Simulation summary

| crystal | space group | system | theory | remark | result |
|---|---|---|---|---|---|
| (001)-oriented TaHf₂Ge₆ surface | C222 | 20.7 Å film | DFT (PBEsol) | - | work function 3.90 eV |
| MoTiS₄ | P6̄m2 | - | GFN1-xTB (tight binding) | doubtful: it relaxed to a cell whose proportions differ from the given one's by over 8% | elastic constant C33 81.59 GPa; elastic constant C44 3.42 GPa; Poisson's ratio (Hill average) 0.349 |